First-principles data

| Compound | Symmetry | Method | Result |
|---|---|---|---|
| TaSiTe | P4/nmm | r2SCAN+rVV10 | E_exf 27.4 meV/Å^2; energy of exfoliation 56 meV/atom; Fermi-level DOS of the isolated layer 0.39 per eV per atom; monolayer WF 4.34 eV; out-of-plane distance between a layer's outermost nuclei 6.82 angstrom |
| Ni2SeTaTe | Pnma | r2SCAN+rVV10 | E_exf 23.1 meV/Å^2; energy of exfoliation 52 meV/atom; exfoliation energy from a more stable stacking 23.4 meV/Å^2; Fermi-level DOS of the isolated layer 0.48 per eV per atom; monolayer WF 4.66 eV |
| Cl3Ti | P-1 | r2SCAN+U+rVV10 | E_exf 11.9 meV/Å^2; energy of exfoliation 49 meV/atom; ionisation energy of the monolayer 6.64 eV; single-layer electron affinity 4.85 eV |
| CsLiO | Cmce | r2SCAN+rVV10 | E_exf 15.5 meV/Å^2; energy of exfoliation 54 meV/atom; ionisation energy of the monolayer 1.97 eV; single-layer electron affinity 0.67 eV |